We ran r2SCAN+rVV10 on Cu2Sr (P6/mmm, hexagonal) and found that its V/N is 21.6 A^3/atom.
When Sr2AlSbO6 (Fm-3m) is calculated with r2SCAN, the electron effective mass m* is 0.34 m₀.
We ran isotropic Eliashberg theory in PBEsol on AlMoTi2 (Fm-3m, cubic) and found that its isotropic Migdal–Eliashberg critical temperature is 0.5 K.
We ran DD-r2SCANH with spin-orbit coupling on BiSrO2Br (Cmcm, orthorhombic) and found that its calculated E_g is 5.03 eV.
We ran r2SCAN+rVV10 on BiLiS2 (I41/amd, tetragonal) and found that its V/N is 21.3 A^3/atom.
We ran r2SCAN on BiSbAsF9 (C2, monoclinic) and found that its V/N is 15.9 A^3/atom.
When InPb2Se2Br (P3m1, trigonal) is calculated with r2SCAN with spin-orbit coupling, the r2SCAN Rashba coefficient α_R at the valence band maximum is 1.53 eV Å and the ΔE_valley (VBM, r2SCAN) is 0.000 meV.
We ran r2SCAN on NbFeBa2O6 (P4/mmm, tetragonal) and found that its E_f is -2.83 eV/atom.
When BaN3Br (P4/nmm, tetragonal) is calculated with r2SCAN, the V/N is 21.8 A^3/atom.
Experiment gives InBr (Cmcm) an electronic permittivity of 6.5. When InBr (Cmcm, orthorhombic) is calculated with r2SCAN+rVV10 with independent particles and HSE06's gap, the ε_∞ (IPA) is 7.40, the spread in the absorption edge across light polarizations is 0.71 eV, the theoretical maximum solar cell efficiency for a film 500 nm thick is 18.1 % and the α at λ = 589 nm is 4.54 per μm.
When SbS2 (R-3m) is calculated with r2SCAN, the ρ is 4.26 g/cm3, the energy relative to competing phases is 122 meV/atom, the atomization energy per atom is 2.95 eV/atom and the DOS at the Fermi level is 0.58 per eV per atom.
We ran r2SCAN, from the optical spectrum on NiLuSi2 (Cmcm, orthorhombic) and found that its free-carrier plasma frequency ω_p is 4.95 eV.
We ran r2SCAN on rutile GeO2 (temperature: 300) and found that its maximum directional lattice thermal conductivity at 300 K from the Boltzmann transport equation with r2SCAN is 62.17 W m⁻¹ K⁻¹, its r2SCAN phonon thermal conductivity κ_ph in the direction of poorest heat conduction at 300 K is 38.97 W m⁻¹ K⁻¹, its ratio of the largest to the smallest principal lattice thermal conductivity at 300 K calculated with r2SCAN is 1.6, its average lattice thermal conductivity κ_L at 300 K without isotope scattering (Boltzmann transport equation, r2SCAN) is 49.28 W m⁻¹ K⁻¹, its average phonon broadening relative to mode frequency at 300 K from the BTE with the r2SCAN functional is 0.9 % and its κ-weighted median phonon MFP (r2SCAN, BTE, 300 K) is 62.0 nm.
We ran r2SCAN on Ag3Rb3P2 (R-3m, rhombohedral) and found that its ρ is 4.64 g/cm3, its energy relative to competing phases is -51 meV/atom and its atomization energy per atom is 2.60 eV/atom.
We ran r2SCAN+rVV10 with independent particles and HSE06's gap on Sb2SiS2F6 (C2, monoclinic) and found that its ε_∞ (IPA) is 3.90, its Abbe number is 17.0, its spread in the absorption edge across light polarizations is 0.61 eV, its theoretical maximum solar cell efficiency for a film 500 nm thick is 1.9 % and its α at λ = 589 nm is 0.00 per μm.
When KSbSe2 (C2/c, monoclinic) is calculated with r2SCAN+rVV10, the E_f is -0.81 eV/atom.